Computed values

When Nb3MoCN2 in Imm2 is calculated with DFT (PBEsol), the ρ(300 K) is 31.4 μΩ-cm.

We ran DFT-LDA on tetragonal intermetallic Mg₂TiCu in I4/mmm (using the Mg₂ZrCu cell parameters) and found that its average DOS within approximately ±0.2 eV of the Fermi level is 0.669 states/eV per atom.

When Mg2Hg2ZnSe5 in R3m is calculated with HLE17, the hole conductivity effective mass (directional harmonic mean) is 0.331 m0.

When tetragonal intermetallic MoPt₂Ni in P4/mmm is calculated with hybrid DFT (HSE06), the magnetic moment per atom is 0.53 μ_B/atom.

We ran PET-OMAD-S (machine-learned potential) on rhombohedral SrSnSe₂ (strontium tin selenide) in R-3m and found that its Voigt–Reuss–Hill shear modulus is 26.32 GPa, its VRH Young's modulus is 66.86 GPa, its c11 is 79.50 GPa, its c12 is 25.97 GPa, its c13 is 38.32 GPa and its c33 is 72.39 GPa.

We ran vdW-DF3-opt1 on cubic intermetallic LaScGa₂ in Fm-3m and found that its average DOS within approximately ±0.2 eV of the Fermi level is 0.529 states/eV per atom and its ⟨v_F⟩ is 4.310 10⁵ m/s.

When cubic ZrCa₆Se₂S₆ in Fm-3m is calculated with DFT (PBEsol), the average electron effective mass is 0.59 m0.

We ran MACE-MPA-0 (machine-learned potential) on TaAuCo in P63/mmc and found that its E_form is -0.03 eV per atom.

We ran PET-OMat-S+D3(BJ) (machine-learned potential) on trigonal RbSnAs (rubidium tin arsenide) in P3m1 (remark: without LO-TO splitting) and found that its highest Γ-point phonon frequency is 212 cm-1.

We ran DFT (PBEsol) on monoclinic V₆C₃N₂ in C2/m and found that its bulk modulus K is 267 GPa.

We ran hybrid DFT (HSE06) on monoclinic Pb₄Se₂STe in Cm and found that its V/N is 29.9 Å^3/atom.

When trigonal Lu₅YO₉ (lutetium yttrium oxide) in P31m is calculated with OFR2, the E_form is -3.61 eV per atom.